First-principles data

## orthorhombic MnO₂ (Pbcn, orthorhombic), double counting: following, bands: pbesol, kelvin: 600, wavelength: 633
PBEsol+DMFT at 600 K with no U on the anions results
PM-state gap in the DMFT optical-response calculation: 1.2 eV
633 nm optical reflectivity within DMFT: 33 %
DMFT absorption coefficient at 633 nm: 17.8 per μm
threshold energy hν for an absorption coefficient of 5 per μm (insulator, DMFT): 1.4 eV
α_sol (200 nm insulator film, DMFT): 67 %
measured: MnO2 (pyrolusite, P42/mnm): band gap = 0.25 eV

## Fe3RhO6 (R3), double counting: following, bands: pbesol, kelvin: 600, wavelength: 633
PBEsol+DMFT at 600 K with no U on the anions results
PM-state gap in the DMFT optical-response calculation: 1.6 eV
633 nm optical reflectivity within DMFT: 26 %
DMFT absorption coefficient at 633 nm: 17.7 per μm
threshold energy hν for an absorption coefficient of 5 per μm (insulator, DMFT): 1.6 eV
DMFT-calculated solar absorptivity at a film thickness of 200 nm: 52 %